GaBSb2 (#160); PBEsol; density 5.878 g/cm³; mean distance to the nearest neighbour 2.371 Å; lattice constant a 3.987 Å; lattice constant c 19.95 Å; mean distance from the Ga site to its 4 nearest neighbours 2.559 Å
KAlTe2 (#140); r2SCAN; density 4.071 g/cm³; mean distance to the nearest neighbour 2.859 Å; lattice constant a 8.673 Å; lattice constant c 6.968 Å; shortest distance from Al to another atom 2.651 Å
CsMnVF6 (#149); r2SCAN; density 3.485 g/cm³; mean distance to the nearest neighbour 2.087 Å; lattice constant a 5.516 Å; lattice constant c 6.379 Å; mean distance from the Cs site to its 6 nearest neighbours 2.983 Å
TiInBr6 (R-3); PBEsol; density 4.823 g/cm³; mean distance to the nearest neighbour 2.548 Å; lattice constant a 6.556 Å; lattice constant c 17.82 Å; mean distance from the Br site to its 2 nearest neighbours 2.649 Å
MgBe3Se4 (#215), +1.5% equibiaxial strain in (001); HSE06; density 3.911 g/cm³; mean distance to the nearest neighbour 2.306 Å; shortest distance from Be to its first shell of neighbours 2.277 Å; longest distance from Be to its first shell of neighbours 2.286 Å; strain normal to the (001) plane -1.478 %
NaTiTa2O6 (#225); PBEsol; density 7.132 g/cm³; mean distance to the nearest neighbour 2.138 Å; lattice constant a 7.897 Å; mean distance from the Ti site to its 12 nearest neighbours 2.792 Å
PbMn2SeTe2 (#156); r2SCAN (remark: not the ground state); density 5.344 g/cm³; mean distance to the nearest neighbour 2.746 Å; lattice constant a 4.397 Å; lattice constant c 12.09 Å; mean distance from the Mn site to its 4 nearest neighbours 2.696 Å
TaIrCuIn (#216); r2SCAN; density 14.37 g/cm³; mean distance to the nearest neighbour 2.746 Å; lattice constant a 6.341 Å; mean distance from the Ta site to its 8 nearest neighbours 2.746 Å
rock-salt CdO, +1% equibiaxial strain in (110); r2SCAN; density 8.104 g/cm³; mean distance to the nearest neighbour 2.353 Å; shortest distance from O to its first shell of neighbours 2.353 Å; longest distance from O to its first shell of neighbours 2.377 Å; strain normal to the (110) plane -1.005 % [experiment: unstrained CdO (rock-salt, Fm-3m): density 8.15 g/cm³]
Sc5RhCu4 (#123); r2SCAN; density 5.701 g/cm³; mean distance to the nearest neighbour 2.797 Å; lattice constant a 3.226 Å; lattice constant c 16.29 Å; mean distance from the Cu site to its 8 nearest neighbours 2.805 Å
NaCuI6 (#2); HSE06; density 3.908 g/cm³; mean distance to the nearest neighbour 2.676 Å; lattice constant a 4.711 Å; lattice constant b 7.571 Å; lattice constant c 10.32 Å; mean distance from the Cu site to its 4 nearest neighbours 2.555 Å
LiAg2PS4 (I-42m); PBEsol; density 3.860 g/cm³; mean distance to the nearest neighbour 2.224 Å; lattice constant a 5.591 Å; lattice constant c 10.51 Å; mean distance from the Li site to its 8 nearest neighbours 3.179 Å
Ge2Sn3S6Se4 (#156); r2SCAN+D3(BJ); density 4.885 g/cm³; mean distance to the nearest neighbour 2.555 Å; lattice constant a 3.633 Å; mean distance from the Ge site to its 6 nearest neighbours 2.522 Å
AcRuCoO6 (#162); r2SCAN; density 6.775 g/cm³; mean distance to the nearest neighbour 1.959 Å; lattice constant a 5.093 Å; lattice constant c 10.54 Å
CsRbMgCrH6 (P3m1), spins alternating (10-11) planes; r2SCAN; density 2.964 g/cm³; mean distance to the nearest neighbour 2.058 Å
MoCoSi4 (R-3m); r2SCAN; density 5.258 g/cm³; mean distance to the nearest neighbour 2.329 Å; lattice constant a 3.635 Å; lattice constant c 44.25 Å; mean distance from the Mo site to its 8 nearest neighbours 2.608 Å